Calculated properties

* otherwise clean GaAs(001)-c(4×4)α, reaction C2H5* → H* + C2H4(g) (β-hydride elimination; the group's β H atom goes to a surface Ga atom that is two bonds from its site) at the two atoms of one dimer (Ga-C2H5 and bare As), central dimer of the block, 1.28 nm² surface cell: HSE06-D3(BJ)//r2SCAN+rVV10 (remark: not checked against measurements; its electronic state is in doubt) reaction energy including product desorption 1.85 eV, ΔE_r to the adsorbed product state, prior to desorption 1.18 eV
* the reaction W(CH3)3* → W(CH3)2* + CH3* on W(110): r2SCAN+rVV10//rev-vdW-DF2 (remark: this method puts whole depositions too far uphill) ΔE_r (each adsorbed species calculated separately) -1.10 eV
* SiHCl(a) → SiCl(a) + H(a) on CoSi(100)-Co/Si: r2SCAN+rVV10//rev-vdW-DF2 (remark: not checked against measurements; the slab's lower magnetic state isn't used) ΔE_r (each adsorbed species calculated separately) 0.17 eV
* elementary step SiHBr2* → SiHBr* + Br* over the silicon-terminated (021) facet of C49-phase TiSi2 (axis convention a < c < b): RPBE//rev-vdW-DF2 (remark: not checked against measurements) ΔE_r (each adsorbed species calculated separately) -0.52 eV
* clean Ru(0001), reaction CoCp(CO)2 → CoCp(CO)2* (between the inhibitors; CoCp(CO)2 = dicarbonyl(cyclopentadienyl)cobalt) at a full inhibitor layer of (dimethylamino)trimethylsilane (bound by SiMe3(NMe2) → SiC5H14N* + ½ H2; 1.9 per nm²), in-plane cell area 1.57 nm²: r2SCAN+rVV10 (remark: not checked against measurements; other bonds change too; the inhibitors move aside, over an unknown barrier) reaction energy from the separated reactants to the adsorbed products -2.71 eV
* the reaction Al(CH3)* → Al* + CH3* on Mo(321): RPBE//rev-vdW-DF2 (remark: this method puts whole depositions too far uphill) ΔE_r (each adsorbed species calculated separately) -0.43 eV
* dissociation of adsorbed CH3N(CH2)CHCH(CH3)O into CH3CH(O)CHN(CH2)CH2* and H* on Si-terminated NiSi2(111): r2SCAN+rVV10//rev-vdW-DF2 (remark: not checked against measurements) ΔE_r (each adsorbed species calculated separately) -0.05 eV
* bare amorphous HfO2, ligand transfer O* + PCl3 → O-PCl2* + Cl*, which hands Cl to a top Hf atom (originally bonded to 5 O), 1.19 nm² cell: ωB97M-V//r2SCAN+rVV10 (remark: not checked against measurements; one patch of a glass that a learned potential made) reaction energy relative to the separated reactants -3.09 eV, minimum ΔE_rxn over the sites sampled (separated reactants → product) -3.71 eV
* CH3F(a) → CH3(a) + F(a) on NiAl(110)-Al/Ni: RPBE//rev-vdW-DF2 (remark: not checked against measurements) ΔE_r (each adsorbed species calculated separately) -0.82 eV
* hydroxylated β-Ga2O3(010) with 5.8 terminal and 5.8 bridging OH/nm², reaction O-H* + ZnCl2 → O-ZnCl* + HCl (first ligand exchange), in-plane supercell area 1.37 nm²: RPBE//r2SCAN+rVV10 (remark: not checked against measurements) reaction energy from separated reactants to separated products -0.01 eV, reaction energy from separated reactants to adsorbed products, before desorption -0.15 eV, desorption energy E_des (gaseous product) 0.14 eV
* MoF6* + SiCl3* → MoF5* + SiCl3F* step on the (110) surface of Mo3Si with Si termination: optB88-vdW//rev-vdW-DF2 (remark: this method puts whole depositions too far uphill) ΔE_r (each adsorbed species calculated separately) -0.30 eV
* non-crystalline Al2O3 with 7.2 surface OH groups per square nanometer, reaction PH3 → PH2* + H*, in-plane cell area 1.11 nm²: ωB97M-V//r2SCAN+rVV10 (remark: not checked against measurements; one patch of a glass that a learned potential made; the slab has a lower form) ΔE_rxn (separated reactants → adsorbed products, surface annealed) 1.24 eV